Calculations on Lu on Hf's site in HfO2 (Pca21) (charge 0, spin 1/2, about C1 symmetry, nucleus: Lu with 7 O at 2.13 to 2.43 Å, part of the defect, 4.66 Å from the atom with the most spin) with PBEsol on HSE06 geometries (remark: a lower, rearranged state exists; the defect's images may have set the spin's place; the electron may be partly the host's own) yield a net spin on the atom (in its Voronoi cell) of 0.017 electrons.

Calculations on fluorine interstitial migration in zirconium monocarbide (ZrC) (Fm$\bar{3}$m) (at rest F takes a site of C and pushes that atom out, at the highest saddle for diffusion in three dimensions, F next to 1 C) with r2SCAN yield a Bader charge of F of -0.77 e and a Bader volume of F of 7.8 Å³.